Simulation summary

the reaction CCC(CH3)CO* → CCC(CH2)CO* + H* on Ru(10-15) | RPBE//rev-vdW-DF2 (remark: not checked against measurements) | ΔE_r (each adsorbed species calculated separately): 0.23 eV
low-density a-InGaZnO4 model with ρ = 5.53 g·cm⁻³, In atom (bonded to 6 O; to 5 O without the defect; 2.70 Å from the defect) at interstitial H (charge -1; as a hydroxyl; nearest metals In at 2.5 Å, In at 2.7 Å, Zn at 2.7 Å, In at 2.7 Å and In at 2.9 Å) | LAK on r2SCAN geometries (remark: such values missed their lab check, which had only other elements; a learned potential made the glass; metals trap two of the electrons, and in HSE06 such forms are almost never as stable as charge +1; includes a lasting rearrangement of the glass) | indium-115 quadrupolar coupling C_Q: -200 MHz
aqueous hydrolysis of the Si-N bond of Si(NHSiH3)3-NH2 (Si3N4 cluster model) assisted by ethylenediamine (EDA), 3 additional explicit water molecules, 1 M etchant, associative mechanism | ωB97M-V/SMD//B3LYP-D4 (remark: this method missed its lab check; in ωB97M-V/SMD it lies below a neighboring minimum, so is no barrier from that side) | Gibbs free energy change from the isolated reactants to transition state 3 (silicon–nitrogen bond scission) at 25 °C: 12.8 kJ/mol
clean (110) surface of molybdenum, surface Mo atom (bonded to H and 10 Mo; level with the adsorbate-free surface's top heavy atom; one of 3 alike) beside the adsorbed product of the step OH* → O* + H* (earlier: OH is adsorbed alone), adsorption density 0.89 nm⁻² | RPBE ΔSCF on r2SCAN+rVV10 geometries (remark: the product may have lower forms) | E_B(Mo 3d5/2) (E_F = 0, calibrated to one experimental line): 227.66 eV | ΔE_B(Mo 3d5/2) relative to the substrate line: -0.24 eV
unpassivated, adsorbate-free Ge(001) surface, 2×1, reaction PH3(g) → PH2* + H* (dissociative adsorption) at the two atoms of one dimer (bare Ge and bare Ge), cell cross-section 2.56 nm² parallel to the surface | HSE06-D3(BJ)//r2SCAN+rVV10 (remark: r2SCAN+rVV10 missed its lab check on barriers) | transition-state energy relative to the adsorbed state: 0.97 eV | E_TS − E(separated reactants): -0.16 eV | reverse activation barrier E_a(rev): 1.45 eV
tetragonal BaTiO3 (P4mm), Ru on Ba's site, with the pure elements as reservoirs | HSE06 hybrid DFT (remark: the perfect host is probably unstable at 0 K; a hybrid suits this metal reservoir poorly; not checked against measurements) | formation energy at the VBM for charge state 0: 7.21 eV | formation energy at the VBM for charge state -1: 10.03 eV | formation energy at the VBM for charge state -2: 13.39 eV
aqueous cleavage of the Si-N bond of Si(NHSiH3)2F-NHSiH3 (a cluster model of silicon nitride) by NH2OH (by its O), 3 additional explicit water molecules, 1 M etchant, associative mechanism | PBE0-D3(BJ)/SMD//B3LYP-D4 (remark: this method missed its lab check) | ΔG(separated reactants → reactant complex) at 25 °C: 25.6 kJ/mol | G(TS1) − G(separated reactants) for Si–O formation at 25 °C: 46.5 kJ/mol | free energy of intermediate 1 (adduct) at 25 °C with respect to the separated reactants: 26.9 kJ/mol | free energy of the hydrogen-transfer transition state TS2 with respect to the isolated reactants at 25 °C: 64.1 kJ/mol | Gibbs energy ΔG of the 2nd intermediate (addition complex) relative to the infinitely separated reactants at 25 °C: 36.7 kJ/mol | free energy of adduct intermediate IM3 with respect to the isolated reactants at 25 °C: 29.0 kJ/mol
AlCu3 (Pmmn, #59), V_Cu defect, 2b Cu sublattice, a axis shorter than b axis | r2SCAN + defect scattering theory (remark: not checked against measurements) | isotropic average of the dilute-limit defect resistivity per at.%: 3.11 μΩ cm per at.% | dρ_0,a/dc (c → 0): 2.53 μΩ cm per at.% | b-axis residual resistivity per atomic percent in the dilute limit: 3.62 μΩ cm per at.% | dilute-limit defect resistivity per at.% for current along c: 3.18 μΩ cm per at.%